First-principles data

crystal & space group & method & remark & result & observed \\
\hline
BaAg5S4 & P-1, #2 & r²SCAN+rVV10 & - & electronic DOS at the Fermi energy 0.44 per eV per atom & - \\
BaSrCuZn & R3m, #160 & r²SCAN+rVV10 & metallic, and in good metals electrons carry most of the heat & κe at room temperature (Wiedemann–Franz, r2SCAN) 20 W/m-K; bulk/shear modulus ratio 2.75; vl 2.61 km/s; transverse elastic wave velocity vt 1.29 km/s; average sound velocity 1.45 km/s; ΘD 133 K; lower limit of lattice thermal conductivity 0.27 W/m-K & - \\
K2Ni(CO3)2 & R-3m & r²SCAN+U & - & mean atomic volume 11.9 Å³ per atom & - \\
LaBrCl2 & P2_1/m, #11 & r²SCAN+rVV10 & - & energy spacing of the two uppermost valence bands 0.08 eV & - \\
DyOsB2 & Pnma, #62 & DFT-r2SCAN & - & 400–700 nm absorption cross section per volume of a sphere in water in the small-particle limit 12 μm²/μm³; 700–1350 nm absorption cross section per volume of a sphere in water in the small-particle limit 4.6 μm²/μm³ & - \\
K2Co3AcF12 & R-3, #148 & r²SCAN+U & - & net magnetic moment μ 0.56 Bohr magnetons per atom & - \\
Ti6Ir5Ge & C2/m, #12 & DFT-r2SCAN & - & n(Ti 3d) per atom summed over filled states 2.9; mean energy of the filled titanium 3d states measured from the Fermi level -2.59 eV; n(Ir 5d) per atom summed over filled states 8.0; mean energy of the filled iridium 5d states measured from the Fermi level -3.53 eV; n(Ge 4s) per atom summed over filled states 1.4; mean energy of the filled germanium 4s states measured from the Fermi level -9.74 eV & - \\
BaSrMgF6 & P-31c, #163 & DFT-r2SCAN & - & modulus of hydrostatic compression 47.2 GPa & - \\
Sc4Pd2PtAu & R-3m, #166 & DFT-r2SCAN & - & Re(ε) at 633 nm -5.4; optical dielectric constant (imaginary part, 633 nm) 5.8 & - \\
LaMg7Ni5 & Imm2 & DFT-r2SCAN & - & average Bader volume of La 24.1 Å^3; average Bader volume of Mg 8.0 Å^3; average Bader volume of Ni 28.0 Å^3 & - \\
C12H24CdCl6N4O2 & P-1, #2 & r²SCAN+rVV10 shifted to the HSE06 gap & - & 589 nm refractive index along an indicatrix axis inclined at 32° to b 1.65; n(589 nm) at 44° from the a axis 1.80; n at 589 nm along the indicatrix axis 24° from the crystallographic c axis 1.84 & - \\
Rb2KPu2O7 & I4/mmm & DFT-r2SCAN & - & magnitude of the Pu spin magnetic moment with spin-orbit coupling 2.21 μB & - \\
Tb3CuAl3Ge2 & P-62m, #189 & DFT-r2SCAN & - & mean atomic volume 19.7 Å³ per atom & - \\
calcium dialuminate & Pmn2_1, #31 & DFT-r2SCAN & - & ΔHf -3.21 eV/atom & CaAl4O7 (C2/c): formation enthalpy = -4025.8 kJ/mol (298 K) \\
Mn2HfSe4 & P4122 & DFT-r2SCAN & - & effective mass of electrons in the (001) plane 0.40 m_0; me* along c 0.36 m_0 & - \\
Zr4Zn2In & Cc & DFT-r2SCAN & - & average Zr Bader charge 0.98 e; average Zn Bader charge -1.30 e; average In Bader charge -1.33 e & - \\
La2AgIn & Pmm2, #25 & DFT-r2SCAN & - & n(In 5s) per atom summed over filled states 1.2; mean energy of the filled indium 5s states measured from the Fermi level -5.49 eV; n(In 5p) per atom summed over filled states 2.2; mean energy of the filled indium 5p states measured from the Fermi level -1.52 eV & - \\
SrIr6SiAs3 & P-6m2, #187 & DFT-r2SCAN & - & elastic constant C11 370 GPa; elastic constant C12 148 GPa; elastic constant C13 157 GPa; elastic constant C33 323 GPa & - \\
Li14P2O3N6 & P-3, #147 & DFT-r2SCAN & - & energy spacing of the two uppermost valence bands 0.00 eV & - \\
W5Mo6Cr & Immm, #71 & DFT-r2SCAN & - & ΔHf 0.05 eV/atom & - \\
Zn2VO4 & P4_122, #91 & r²SCAN+U & - & zz component of the V electric-field-gradient tensor in its principal axis system -10.0 ×10²¹ V/m²; EFG asymmetry parameter η at the V site 0.75; absolute value of the nuclear quadrupole coupling constant of vanadium 12.6 MHz; highest V NQR frequency 2.53 MHz & - \\
BaCoAgP & P4/nmm, #129 & DFT-r2SCAN & - & Co–P nearest-neighbor distance 2.22 Å; shortest Ag–Ag bond length 2.73 Å; Ba–P nearest-neighbor distance 3.26 Å & - \\
CsAgH2I4 & I222, #23 & r²SCAN+rVV10 shifted to the HSE06 gap & - & long-wavelength refractive index 1.99; electronic contribution to the dielectric constant 3.96; optical constant n at 589 nm 2.07; long-wavelength refractive-index anisotropy 0.280; optical anisotropy Δn (589 nm) 0.331; Abbe number 18 & - \\
CsCaICl2 & P4/mmm, #123 & r²SCAN+rVV10 & - & calculated minimum direct band gap with spin-orbit coupling 5.01 eV & - \\
FeCoIrZn & F-43m, #216 & DFT-r2SCAN & - & average Bader volume of Fe 10.1 Å^3; average Bader volume of Co 11.4 Å^3; average Bader volume of Ir 18.7 Å^3; average Bader volume of Zn 10.2 Å^3 & - \\
Li3VCl6 & C2, #5 & DFT-HSE06 & - & size of the largest magnetic moment inside any vanadium atomic sphere 1.76 μB & - \\
Ba2AtBrF2 & P4mm & r²SCAN+rVV10 shifted to the HSE06 gap & - & long-wavelength refractive index 1.88; electronic contribution to the dielectric constant 3.52; optical constant n at 589 nm 1.92; long-wavelength refractive-index anisotropy 0.023; optical anisotropy Δn (589 nm) 0.025; Abbe number 31 & - \\
Mo3CrGa2C2 & P3m1, #156 & DFT-r2SCAN & - & resistivity × MFP, worst axis 77.2 ×10⁻¹⁶ Ω m²; spin polarisation of the current -14 % & - \\
C2H2KN5O2 & P21/c & r²SCAN+rVV10 & - & elastic shear modulus 6.9 GPa; modulus of elasticity 18.6 GPa; ν 0.34; mass density 1.94 g/cm³; modulus of hydrostatic compression 17.0 GPa; Ranganathan–Ostoja-Starzewski anisotropy index 3.6 & - \\
Li10N3At & P-6m2, #187 & r²SCAN + spin-orbit coupling & - & spin-splitting energy ΔE (VB) 10 meV; conduction-band spin splitting 0.00 meV & - \\
Ti4In5Al2 & P2/m & DFT-r2SCAN & - & calculated E_gap 0.00 eV & - \\
US4I & P-1 & r²SCAN+rVV10 & - & net magnetic moment μ 0.17 Bohr magnetons per atom & - \\